Computed values

reaction BH3(g) → BH2(g) + H(g) by B2GP-PLYP-D3(BJ)//ωB97X-D3(BJ) (remark: not checked against measurements) => D_0 4.41 eV
reaction TeHBr(g) → TeH(g) + Br(g) by B2GP-PLYP-D3(BJ)//ωB97X-D3(BJ) (remark: not checked against measurements) => D_0 1.99 eV